Simulation summary

| crystal | space group | case | method | remark | result |
|---|---|---|---|---|---|
| HfZr2Se3TeS2 | Cm, #8 | - | HSE06+D3(BJ) | - | computed band gap E_g 0.53 eV |
| Nb2TiMoC4 | I-4m2, #119 | substitutional Hf on the Mo site, sublattice concentration 1/4 | r2SCAN+rVV10 | - | density of states within about 0.4 eV of the Fermi energy 0.364 states/eV per atom |
| Ba2La4Sb3O2 | I4/mmm | (101) surface, 4.8 Å film | r²SCAN | - | surface energy σ 0.68 J m-2 |
| NbNiSi | Imma, #74 | neutral Nb-site vacancy, 36-atom simulation cell, with respect to the elemental phases | r²SCAN | - | E_f 3.04 eV |
| BaRu2O6 | P-31m, #162 | substitutional Cl on the O site, Cl doping level: 5.56% | r²SCAN | doubtful: the average over energy may be far from the value at the Fermi level itself, and can even change the other way | density of states within about 0.4 eV of the Fermi energy 0.569 states/eV per atom |
| BaAuO2(110) | C2/m, #12 | 20.6 Å slab | GGA-PBEsol | - | computed band gap E_g 0.00 eV |
| Cs2PdSeTe | Cm, #8 | substitutional Bi on the Te site, sublattice concentration 1/7 | HSE | - | substitution energy E_sub 1.77 eV |
| Nb2CSTe | P3m1 | sheet, 3 layers | rVV10 | doubtful | WF 5.96 eV |
| RhCo4Ga5 | P4/mmm, #123 | neutral Ga-site vacancy (site 3 of 3), periodic cell with 40 atoms | GGA-PBEsol | doubtful | total spin magnetic moment of the cell 0.257 Bohr magnetons |
| TiNbO4(110) | I4_1md, #109 | 9.4 Å slab | HSE | - | computed band gap E_g 0.93 eV |
| RaAs2O6 | P-31m | (10-11) surface, 10.4 Å film | HISS | doubtful: it includes the strain energy of another functional's geometry | surface energy σ 0.55 J m-2 |
| Sm2Mo2C3 | C2/m, #12 | - | GGA-PBEsol | - | a 11.20 Å; unit cell dimension b 3.442 Å; lattice parameter c 5.809 Å; mass per unit volume 8.136 g/cm3; mean distance to the closest neighbouring atom 2.173 Å; angle between the a and c axes of the conventional cell 105.4 deg |
| MoCo3Al2(110) | P4/mmm, #123 | 7.7 Å slab | GGA-PBEsol | - | WF 4.80 eV |
| RhPt8 | I4/mmm | - | r²SCAN | - | density of states within about 0.4 eV of the Fermi energy 1.527 states/eV per atom |
| Na2CdGeO4 | I-4 | (100) surface, 7.7 Å film | HSE | doubtful: it includes the strain energy of another functional's geometry | surface energy σ 0.97 J m-2 |
| Si5Ge3Sn2 | Cm | - | r²SCAN | - | formation enthalpy 0.07 eV/atom |